Computed values

Within HSE06-D3(BJ)//r2SCAN+rVV10, the etch step (*C)2SiF2 + HF(g) → (*C)SiF3 + *CH (HF breaking the Si-C back bond; once the site has reacted with 1 HF) on hydrogen-terminated 4H-SiC(0001) with one Si-H bond per top-layer Si atom (0.98 nm² cell) (remark: on the hexagonally stacked one of this polytype's two terraces) is found to have a theoretical electronic band gap of the thin slab prior to the step, with surface states included of 3.38 eV, an E$_{HOMO}$ (slab, before reaction, vs. vacuum) of -6.77 eV, a slab conduction band minimum (CBM) including surface states, relative to vacuum, before reaction of -3.40 eV and a theoretical transition-state bandgap of the thin slab with surface states of 3.35 eV.

P on Si's site next to interstitial H in alpha-quartz SiO2 (space group P3221) (charge 0, C1 symmetry, local vibrational mode: the 2nd highest of 6, a bend or wag of H across its bond to P) was studied in RPBE at r2SCAN's lattice, where its harmonic wavenumber equals 1392 cm⁻¹.

the second transition state in the aqueous oxidation of the Si-Ge bond of SiH2(GeH3)-GeH3 (a cluster model of SiGe) by H2O2 with F⁻ (3 further explicit waters, etchant at 1 mol/L, its parts already together, multistep oxidation; at this point: Ge-O forms, Si-Ge breaks, O-O breaks and H transfer) was studied in B3LYP-D4/C-PCM, where its interatomic distance r(Si-Ge) for the bond to the departing group equals 2.567 Å and its magnitude of the imaginary vibrational frequency equals 420 cm⁻¹.

Within vdW-DF2, Zr(NEtMe)4 adsorbed on bare NiSi(010), in the setting Pnma, whose b is the shortest axis (coverage 0.44 per nm², intact) (remark: partly dissociated, with a bond stretched by over 18%; the thin slab distorts; the surface is metastable, as it has a lower form) is found to have a closest bonding distance of adsorbate N to surface Si of 1.91 Å.